Pbcn-phase HfO2 with Sc and Nb substituting 12.5% and 12.5% of the cations, respectively, fully relaxed, single Hf24Sc4Nb4O64 SQS; DFT-r2SCAN (remark: not checked against measurements); energy relative to the polar o-phase (Pca2_1) -1.9 meV per formula unit
monoclinic (P21/c) ZrO2 with Y on 12.5% of the cation sites and compensating vacancies on 3.12% of the O sites, with the dopants filling adjacent cation planes in turn, normal to the polar phase's a axis, no applied stress or strain, modeled with a Zr28Y4O62 cell; DFT (LDA) (remark: not checked against measurements; the polar phase is strongly distorted); energy relative to the polar o-phase (Pca2_1) -10.8 meV per formula unit
antipolar orthorhombic (Pbca) Hf0.5Zr0.5O2 with Y on 18.8% of the cation sites and compensating vacancies on 4.69% of the O sites, stress-free, one quasi-random Hf13Zr13Y6O61 cell; DFT-PBEsol (remark: not checked against measurements; the polar phase is strongly distorted; a more distorted form of the stress-free polar phase is lower; the antipolar phase is strongly distorted; a more distorted form of the stress-free antipolar phase is lower); energy relative to the polar o-phase (Pca2_1) -21.1 meV per formula unit
P21/c monoclinic ZrO2 with 6.25% Al and 3.12% Ge cation-site substitution and 1.56% compensating O-site vacancies, fully relaxed, single Zr29Al2GeO63 SQS; DFT-PBEsol (remark: not checked against measurements; the polar phase is strongly distorted); energy relative to the polar o-phase (Pca2_1) -36.5 meV per formula unit
vacancy-compensated antipolar Pbca-ZrO2 (3.12 cation% La, 3.12 cation% Y, 1.56% of O sites vacant), fully relaxed, single Zr30LaYO63 SQS; DFT-PBEsol (remark: not checked against measurements); energy relative to the polar o-phase (Pca2_1) -9.5 meV per formula unit
tetragonal Hf0.5Zr0.5O2 in P42/nmc with Y at 12.5% and Ce at 6.25% of the cation sites and O vacancies at 3.12% of the O sites for charge neutrality, fully relaxed, single Hf13Zr13Y4Ce2O62 SQS; DFT-PBEsol (remark: the same calculation in r2SCAN+rVV10 missed its lab check; the polar phase is strongly distorted; a more distorted form of the stress-free polar phase is lower; the tetragonal cell is distorted, and is tetragonal only on average; nearer to cubic than to tetragonal); energy relative to the polar o-phase (Pca2_1) -40.8 meV per formula unit
antipolar orthorhombic Pbca HfO2 with a zirconium cation fraction of 50%, fully relaxed, single Hf16Zr16O64 SQS; HSE06 on r2SCAN+rVV10 geometries (remark: not checked against measurements); energy relative to the polar o-phase (Pca2_1) -10.5 meV per formula unit
vacancy-compensated antipolar Pbca-ZrO2 (3.12 cation% Al, 3.12 cation% Gd, 1.56% of O sites vacant), fully relaxed, single Zr30AlGdO63 SQS; HSE06 on r2SCAN+rVV10 geometries (remark: not checked against measurements); energy relative to the polar o-phase (Pca2_1) -3.3 meV per formula unit
monoclinic (P21/c) ZrO2 with Ce on 6.25% of the cation sites, stress-free, one quasi-random Zr30Ce2O64 cell; DFT (LDA) (remark: not checked against measurements); energy relative to the polar o-phase (Pca2_1) -25.1 meV per formula unit
antipolar orthorhombic Pbca ZrO2 with a titanium cation fraction of 25%, fully relaxed, single Zr24Ti8O64 SQS; DFT-r2SCAN (remark: not checked against measurements); energy relative to the polar o-phase (Pca2_1) 17.1 meV per formula unit
tetragonal (P42/nmc) Hf0.5Zr0.5O2 with Ge on 6.25% of the cation sites, stress-free, one quasi-random Hf15Zr15Ge2O64 cell; HSE06 on r2SCAN+rVV10 geometries (remark: the same calculation in r2SCAN+rVV10 missed its lab check); energy relative to the polar o-phase (Pca2_1) 2.7 meV per formula unit
vacancy-compensated Sr-doped Hf0.5Zr0.5O2 (monoclinic, P21/c) with 3.12% Sr on cation sites and 1.56% vacancies on O sites, fully relaxed, single Zr16Hf15SrO63 SQS; HSE06 on r2SCAN+rVV10 geometries (remark: not checked against measurements); energy relative to the polar o-phase (Pca2_1) -52.4 meV per formula unit
vacancy-compensated antipolar Pbca-Hf0.5Zr0.5O2 (6.25 cation% Al, 6.25 cation% Y, 3.12% of O sites vacant), fully relaxed, single Hf14Zr14Al2Y2O62 SQS; DFT-PBEsol (remark: not checked against measurements); energy relative to the polar o-phase (Pca2_1) -14.8 meV per formula unit
antipolar orthorhombic Pbca ZrO2 with a tellurium cation fraction of 6.25%, fully relaxed, single Zr30Te2O64 SQS; r2SCAN+rVV10 (remark: not checked against measurements); energy relative to the polar o-phase (Pca2_1) -2.0 meV per formula unit
nonpolar orthorhombic Pbcn polymorph of HfO2 at an Sc cation fraction of 6.25% and a compensating O-vacancy site fraction of 1.56%, fully relaxed, single Hf30Sc2O63 SQS; HSE06 on r2SCAN+rVV10 geometries (remark: not checked against measurements); energy relative to the polar o-phase (Pca2_1) 17.6 meV per formula unit
non-polar orthorhombic (Pbcn) HfO2 with Al on 6.25% of the cation sites, Si on 3.12% of the cation sites and compensating vacancies on 1.56% of the O sites, stress-free, one quasi-random Hf29Al2SiO63 cell; DFT-PBEsol (remark: not checked against measurements); energy relative to the polar o-phase (Pca2_1) 47.8 meV per formula unit
ZrO2 with the monoclinic P21/c structure and dual cation substitution by Al (12.5%) and Ta (12.5%), fully relaxed, single Zr24Al4Ta4O64 SQS; r2SCAN+rVV10 (remark: not checked against measurements); energy relative to the polar o-phase (Pca2_1) -43.1 meV per formula unit
P42/nmc tetragonal ZrO2 containing 12.5% lanthanum and 12.5% tantalum on the metal sites, fully relaxed, single Zr24La4Ta4O64 SQS; r2SCAN+rVV10 (remark: this method missed its lab check; the polar phase is strongly distorted); energy relative to the polar o-phase (Pca2_1) -36.7 meV per formula unit
antipolar orthorhombic (Pbca) ZrO2 with Ge on 12.5% of the cation sites, with the dopants clustered on neighbouring sites, no applied stress or strain, modeled with a Zr28Ge4O64 cell; DFT (LDA) (remark: not checked against measurements); energy relative to the polar o-phase (Pca2_1) 52.1 meV per formula unit
antipolar orthorhombic Hf0.5Zr0.5O2 (space group Pbca) in which vanadium substitutes for 12.5% of the cations and nitrogen for 6.25% of the anions, fully relaxed, single Hf14Zr14V4O60N4 SQS; DFT (LDA) (remark: not checked against measurements); energy relative to the polar o-phase (Pca2_1) 4.1 meV per formula unit
monoclinic (P21/c) HfO2 with Lu on 6.25% of the cation sites and Ta on 6.25% of the cation sites, stress-free, one quasi-random Hf28Lu2Ta2O64 cell; DFT-r2SCAN (remark: not checked against measurements); energy relative to the polar o-phase (Pca2_1) -57.2 meV per formula unit
antipolar orthorhombic Pbca ZrO2 with an uncompensated oxygen-vacancy concentration of 1.56% of O sites, no applied stress or strain, modeled with a Zr32O63 cell; HSE06 on r2SCAN+rVV10 geometries (remark: not checked against measurements); energy relative to the polar o-phase (Pca2_1) -8.9 meV per formula unit
antipolar orthorhombic (Pbca) ZrO2 co-doped with 12.5 cat.% Al and 12.5 cat.% Nb, fully relaxed, single Zr24Al4Nb4O64 SQS; HSE06 on r2SCAN+rVV10 geometries (remark: not checked against measurements); energy relative to the polar o-phase (Pca2_1) 47.9 meV per formula unit
yttrium-doped tetragonal Hf0.5Zr0.5O2 (P42/nmc), 6.25% of cation sites, with O vacancies on 1.56% (compensating) plus 1.56% (uncompensated) of O sites, fully relaxed, single Hf15Zr15Y2O62 SQS; DFT-r2SCAN (remark: the same calculation in r2SCAN+rVV10 missed its lab check; the tetragonal cell has distorted in this method); energy relative to the polar o-phase (Pca2_1) 15.4 meV per formula unit